Calculated properties

BHF2* → BHF* + F* on Ir(211) was studied in rev-vdW-DF2 (remark: this method missed its lab check; only an estimate, as no saddle converged), where its activation energy from the adsorbed reactant equals 0.36 eV and its apparent activation energy relative to the gas-phase reactant equals 0.14 eV. Within rev-vdW-DF2, the reaction SiH2OH* → SiH2* + OH* on Ru(0001) (remark: this method missed its lab check; a bond is so stretched that an adsorbate may be little more than its pieces; the barrier may be far too high, as the path may not begin at the reactant's lowest pose) is found to have an activation energy from the adsorbed reactant of 1.10 eV. MoO2Cl2(ads) → MoOCl2(ads) + O(ads) on Mo(110) at a Cl precoverage of 8.0 nm⁻² (1.12 nm² cell) was studied in RPBE//rev-vdW-DF2 (remark: the layer rearranges into a higher form than its reference, and a lower one may exist; the saddle has no imaginary mode on a rigid slab; the reactant is unbound in this method, so this means little), where its activation energy from the adsorbed reactant equals 0.59 eV. the reaction CH2C(O)CHCHCHCH* → CH2C(O)CHCCHCH* + H* on Rh(111) was studied in r2SCAN+rVV10//rev-vdW-DF2 (remark: the same calculation in rev-vdW-DF2 missed its lab check; the slab's lower magnetic state isn't used), where its activation energy from the adsorbed reactant equals 0.40 eV.